At the PBEsol ΔSCF on r2SCAN+rVV10 geometries level, a C atom (bonded to 3 F and C; one of 2 alike) of intact adsorbed hexafluoroacetylacetone (enol) on bare alpha-Al2O3 (0001) (areal coverage of 0.73 per square nanometer) (remark: not checked against measurements; at best metastable, as a reacted form is lower; a bond of the surface opens; less sure, as electrons probably drifted into a level that the hole pulls down) shows a ΔBE(C 1s) relative to the C bonded to 3 F and C in gaseous hfacH, average of 2 such atoms of -0.99 eV.
According to HSE06 ΔSCF on r2SCAN+rVV10 geometries, a C atom (bonded to 3 H and C; one of 8 alike) of intact adsorbed Hf(NEt2)4 on a-SiO2 with F coverage of 4.1 nm⁻² (areal coverage of 0.69 per square nanometer) (remark: not checked against measurements; one small patch, and a learned potential made the glass; the surface is metastable, as it has a lower form) has a core-level C 1s binding-energy shift (relative to C bonded to 3 H and C in gaseous Hf(NEt2)4) of 0.42 eV.
According to PBEsol ΔSCF on r2SCAN+rVV10 geometries, a C atom (bonded to 3 H and C; 4.0 Å above the adsorbate-free surface's top heavy atom) of intact adsorbed iPrOH on bare NiAl(110) (coverage 1.08 per nm²) (remark: not checked against measurements; the hole is probably overscreened in this small cell; a charge-transfer final state, so the main line may lie higher) has a core-level C 1s binding-energy shift (relative to C bonded to 3 H and C in gaseous iPrOH, a mean over 2 such atoms, after adding the adsorbate-free surface's work function) of 0.07 eV.
At the r2SCAN ΔSCF on r2SCAN+rVV10 geometries level, a C atom (in C2H6N; bonded to 3 H and N; C-N 1.48 Å; one of 2 alike) of the adsorbed product of the step Hf(NMe2)3* → Hf(NMe2)2* + NMe2* (earlier: Hf(NMe2)4 dissociates at its bond to NMe2) on bare amorphous InGaZnO4 (coverage 0.86 per nm²) (remark: not checked against measurements; one small patch, and a learned potential made the glass; the product may have lower forms) shows a C 1s binding-energy shift relative to gas-phase Hf(NMe2)4 (C bonded to 3 H and N), averaged over 8 atoms of this kind of 0.65 eV, an initial-state C 1s binding energy shift vs. C bonded to 3 H and N in gas-phase Hf(NMe2)4, mean of 8 such atoms of 1.75 eV and a screening (final-state) component of the C 1s XPS shift relative to the 8-atom average for C bonded to 3 H and N in free Hf[N(CH3)2]4 molecules of -1.10 eV.
At the PBEsol ΔSCF on r2SCAN+rVV10 geometries level, a C atom (in C6MoO6; bonded to O and Mo, and to 3 Ta of the surface; one of 4 alike) of reacted Mo(CO)6 (split into C5MoO5 (on Ta) and CO (on Ta)) on bare θ-TaN(0001), ending in Ta (coverage 1.12 per nm²) (remark: not checked against measurements; the surface is metastable, as it has a lower form; other products may be lower) shows a C 1s core-level shift (work function of the adsorbate-free surface added) with respect to C bound to O and Mo in gaseous molybdenum hexacarbonyl of -3.54 eV.
At the HSE06 ΔSCF on r2SCAN+rVV10 geometries level, a C atom (bonded to H and 2 C; C-C 1.38 to 1.43 Å) of intact adsorbed Pt(MeCp)Me3 on bare GaAs(110) (coverage 0.74 per nm²) (remark: not checked against measurements; partly dissociated, with a bond stretched by over 18%) shows a core-level C 1s binding-energy shift (relative to C bonded to H, 2 C and Pt in gaseous Pt(MeCp)Me3, 1.41, 1.43 and 2.33 Å from its heavy neighbours) of -1.24 eV.
According to PBEsol ΔSCF on r2SCAN+rVV10 geometries, a C atom (in C4F4; bonded to 2 F and C, and to O of the surface) of reacted hexafluorobutadiene (split into C4F4 (on Hf and O) and 2 × F (on Hf)) on clean monoclinic HfO2(001) surface (areal coverage of 0.95 per square nanometer) (remark: not checked against measurements; the surface is metastable, as it has a lower form; other products may be lower; less sure, as electrons probably drifted into a level that the hole pulls down) has a C 1s core-level shift (CLS) from the line of C with bonds to 2 F and to C in gas-phase C4F6 of 0.34 eV.
According to HSE06 ΔSCF on r2SCAN+rVV10 geometries, a C atom (in C3H8AlO2; bonded to H, O and 2 C) of the adsorbed product of the step O-AlMe(OiPr)* + H2O → O-Al(OH)(OiPr)* + CH4 (earlier: AlMe2(OiPr) monomer binds at O-H and loses Me as CH4) on hydroxylated h-La2O3(0001) with 10.0 OH nm⁻² (areal coverage of 0.83 per square nanometer) (remark: not checked against measurements; one of several forms of this termination; the surface is metastable, as it has a lower form; the product may have lower forms; a little less sure, as it converged slowly) has an EB(C 1s) − EB(C 1s of C bonded to H, O and 2 C in gaseous AlMe2(OiPr)) of -1.41 eV.
According to PBEsol ΔSCF on r2SCAN+rVV10 geometries, a C atom (in C9H17HfN2; bonded to H, 2 C and Hf; one of 5 alike) of reacted HfCp(NMe2)3 (split into C9H17FHfN2 (with F from the slab, with no bond to the surface) and C2H6N (on Si)) on F–Si(100)(2×1) with one Si–F bond per dimer atom (areal coverage of 0.85 per square nanometer) (remark: not checked against measurements; other products may be lower) has a C 1s BE shift from gas-phase CpHf(NMe2)3 (reference atom: C bonded to H, 2 C and Hf) of 0.46 eV.
At the HSE06 ΔSCF on r2SCAN+rVV10 geometries level, a C atom (in C2H6Al; bonded to 3 H and Al; C-Al 1.98 Å) of the adsorbed product of the step AlMe3 → AlMe2* + Me* on bare InAs(110) (coverage 0.64 per nm²) (remark: not checked against measurements; the product may have lower forms) shows a C 1s photoelectron binding-energy shift ΔEb, taking C bonded to 3 H and Al in gaseous (CH3)3Al as zero of -1.17 eV.
At the RPBE ΔSCF on r2SCAN+rVV10 geometries level, a C atom (bonded to 2 H and 2 C; C-C 1.52 to 1.53 Å) of intact adsorbed BuPO3H2 on adsorbate-free Mo(110) (areal coverage of 0.65 per square nanometer) (remark: not checked against measurements) shows a core-level C 1s binding-energy shift (relative to C bonded to 2 H and 2 C in gaseous BuPO3H2, 1.52 and 1.52 Å from its heavy neighbours, after adding the adsorbate-free surface's work function) of -1.24 eV.
According to PBEsol ΔSCF on r2SCAN+rVV10 geometries, a C atom (in CH3Al; bonded to 3 H and Al) of the adsorbed product of the step AlMe2* → AlMe* + Me* (earlier: AlMe3 monomer dissociates at its bond to Me) on clean (10-10) surface of wurtzite ZnO (areal coverage of 0.75 per square nanometer) (remark: not checked against measurements; the product may have lower forms) has a C 1s photoelectron binding-energy shift ΔEb, taking C bonded to 3 H and Al in gaseous (CH3)3Al as zero of -0.62 eV.
At the r2SCAN ΔSCF on r2SCAN+rVV10 geometries level, a C atom (in C5H7O2; bonded to 3 H and C; one of 2 alike) of reacted acetylacetone (enol) (split into C5H7O2 (on C) and H (on C)) on clean diamond(100)-(2×1) surface with symmetric dimers (areal coverage of 0.99 per square nanometer) (remark: not checked against measurements; other products may be lower) shows a core-level shift of C 1s with respect to the C bonded to 3 H and C in gaseous acetylacetone, averaged over 2 such atoms of -0.94 eV, an initial-state part of the C 1s shift (relative to C bonded to 3 H and C in gaseous Hacac, a mean over 2 such atoms) of 0.59 eV and a final-state (screening) part of the C 1s shift (relative to C bonded to 3 H and C in gaseous Hacac, a mean over 2 such atoms) of -1.53 eV.
At the r2SCAN ΔSCF on r2SCAN+rVV10 geometries level, a C atom (in C6H18HfN3; bonded to 3 H and N; one of 6 alike) of the adsorbed product of the step Hf(NMe2)4 → Hf(NMe2)3* + NMe2* on W(110), with half a layer of O in threefold hollows (2×1) (coverage 0.88 per nm²) (remark: not checked against measurements; the product may have lower forms) shows a core-level C 1s binding-energy shift (relative to C bonded to 3 H and N in gaseous Hf(NMe2)4, a mean over 8 such atoms, after adding the adsorbate-free surface's work function) of -0.53 eV, an initial-state part of the C 1s shift (relative to C bonded to 3 H and N in gaseous Hf(NMe2)4, a mean over 8 such atoms, after adding the adsorbate-free surface's work function) of 1.36 eV and a final-state (screening) part of the C 1s shift (relative to C bonded to 3 H and N in gaseous Hf(NMe2)4, a mean over 8 such atoms, after adding the adsorbate-free surface's work function) of -1.89 eV.
According to r2SCAN ΔSCF on r2SCAN+rVV10 geometries, a C atom (in C2H6N; bonded to 3 H and N; C-N 1.43 Å) of reacted Zr(NMe2)4 (split into C6H18N3Zr (on O and Zr) and C2H6N (on Zr)) on bare monoclinic ZrO2(-111) (coverage 0.75 per nm²) (remark: not checked against measurements; other products may be lower) has a ΔBE C 1s vs. isolated Zr(NMe2)4 molecule (C bonded to 3 H and N, 8-atom average) of -0.54 eV, an initial-state part of the C 1s shift (relative to C bonded to 3 H and N in gaseous Zr(NMe2)4, a mean over 8 such atoms) of 0.80 eV and a final-state effect on the C 1s BE shift relative to C bonded to 3 H and N in gaseous Zr(NMe2)4, an average over 8 such atoms of -1.34 eV.
At the HSE06 ΔSCF on r2SCAN+rVV10 geometries level, a C atom (in C5HF6O2; bonded to O and 2 C; one of 2 alike) of reacted hexafluoroacetylacetone (enol) (split into C5HF6O2 (on Ti) and H (on O)) on bare r-TiO2(110) (rutile phase) (areal coverage of 0.87 per square nanometer) (remark: not checked against measurements; other products may be lower) shows a core-level C 1s binding-energy shift (relative to C bonded to O and 2 C in gaseous Hhfac, a mean over 2 such atoms) of -1.12 eV.